## rhombohedral AlZn2Ba [R-3m]
SevenNet-l3i5 (machine-learned potential) results
remark: without LO-TO splitting
top optical phonon: 209 cm-1

## Sr2YSbO6 [R-3]
DFT (PBEsol) results
remark: without LO-TO splitting
top optical phonon: 735 cm-1

## cubic Co3Rh [Pm-3m]
r2SCAN meta-GGA results
remark: doubtful; without LO-TO splitting
top optical phonon: 249 cm-1

## Hf3NbCN2 [I4mm]
MACE-MPA-0 (machine-learned potential) results
remark: without LO-TO splitting
top optical phonon: 544 cm-1

## trigonal RhNaRb2Br6 [P-3m1]
PET-MAD-S 1.6 (machine-learned potential) results
remark: without LO-TO splitting
top optical phonon: 245 cm-1

## Ba2BiNbO6 [C2/m]
MACE-MPA-0 (machine-learned potential) results
remark: without LO-TO splitting
top optical phonon: 704 cm-1

## cubic TlHgYMg [F-43m]
SevenNet-0 (machine-learned potential) results
remark: without LO-TO splitting
top optical phonon: 149 cm-1

## FeNiTe [P-3m1]
r2SCAN+rVV10 results
remark: without LO-TO splitting
top optical phonon: 257 cm-1

## trigonal MgBaAsH [P3m1]
DFT (PBEsol) results
remark: without LO-TO splitting
top optical phonon: 848 cm-1

## CoNi5 [Cmmm]
EAM (force field) results
remark: without LO-TO splitting
top optical phonon: 324 cm-1

## rhombohedral Al3Fe8 [R-3m]
SevenNet-l3i5 (machine-learned potential) results
remark: without LO-TO splitting
top optical phonon: 385 cm-1

## tetragonal NiPd2 [I4/mmm]
DFT (PBEsol) results
remark: without LO-TO splitting
top optical phonon: 239 cm-1

## Cu2CdGeS3Se [Cm]
PET-OMAD-S (machine-learned potential) results
remark: without LO-TO splitting
top optical phonon: 356 cm-1

## Cs2ReFBr5 [I4mm]
SevenNet-l3i5 (machine-learned potential) results
remark: not the ground state; without LO-TO splitting
top optical phonon: 461 cm-1

## TiCu2Al [P63/mmc]
EAM (force field) results
remark: without LO-TO splitting
top optical phonon: 287 cm-1

## tetragonal In4RbI5 [I4/m]
DFT-LDA results
remark: without LO-TO splitting
top optical phonon: 124 cm-1

## orthorhombic GaRhYCa [Amm2]
PET-OMAD-S (machine-learned potential) results
remark: without LO-TO splitting
top optical phonon: 215 cm-1

## monoclinic Pd2Sc2Ge [C2/c]
PET-OMat-S (machine-learned potential) results
remark: without LO-TO splitting
top optical phonon: 228 cm-1

## SrMg3La2 [P4/mmm]
MACE-MPA-0 (machine-learned potential) results
remark: without LO-TO splitting
top optical phonon: 194 cm-1

## hexagonal Al3MnY3Si2 [P-62m]
PET-OMat-S (machine-learned potential) results
remark: not the ground state; without LO-TO splitting
top optical phonon: 296 cm-1

## Rh5Co [P-3m1]
DFT (PBEsol) results
remark: without LO-TO splitting
top optical phonon: 274 cm-1

## monoclinic BiCoZr3 [P21/m]
DFT (PBEsol) results
remark: without LO-TO splitting
top optical phonon: 294 cm-1

## tetragonal CuNiCo [P4/nmm]
PET-OMat-S (machine-learned potential) results
remark: without LO-TO splitting
top optical phonon: 265 cm-1

## monoclinic ZnNiRh4 [C2/m]
PET-OMat-S (machine-learned potential) results
remark: without LO-TO splitting
top optical phonon: 239 cm-1

## Zn2OS [I-42d]
SevenNet-0 (machine-learned potential) results
remark: without LO-TO splitting
top optical phonon: 402 cm-1

## tetragonal Cu3TmBa2O6 [P4/mmm]
SevenNet-l3i5 (machine-learned potential) results
remark: without LO-TO splitting
top optical phonon: 617 cm-1

## rhombohedral Al2In2BAs5 [R3m]
MACE-MPA-0 (machine-learned potential) results
remark: without LO-TO splitting
top optical phonon: 459 cm-1

## tetragonal SnPb4SSe4 [I4/m]
PET-OMat-S (machine-learned potential) results
remark: without LO-TO splitting
top optical phonon: 166 cm-1

## tetragonal CoSrNa2O4 [I-4]
PET-OMat-S+D3(BJ) (machine-learned potential) results
remark: without LO-TO splitting
top optical phonon: 678 cm-1

## tetragonal Al5CuNi4 [P4/mmm]
MACE-MPA-0 (machine-learned potential) results
remark: without LO-TO splitting
top optical phonon: 340 cm-1

## tetragonal Mo5Ta4Ti [P4/mmm]
DFT (PBEsol) results
remark: without LO-TO splitting
top optical phonon: 272 cm-1

## monoclinic Al6Cu2NiPt [Cm]
DFT (PBEsol) results
remark: without LO-TO splitting
top optical phonon: 407 cm-1